First-principles data

Calculations on the reaction O-BCl2* + N2H4 → O-BCl(NHNH2)* + HCl (co-reactant's ligand exchange; following O-H* + BCl3 → O-BCl2* + HCl; the grafted B is bonded to one O of the surface) on α-cristobalite SiO2(101) with a single-silanol surface concentration of 4.9 × 10¹⁴ cm⁻² (simulation cell of area 1.63 nm²) with RPBE//r2SCAN+rVV10 (remark: r2SCAN+rVV10 missed its lab check on barriers; the saddle covers only part of the step) yield an activation barrier (from the adsorbed state) of 0.79 eV, a transition-state energy (relative to the separated reactants) of -0.24 eV and an overall barrier (largest rise from any state to a later one, desorption included) of 0.79 eV.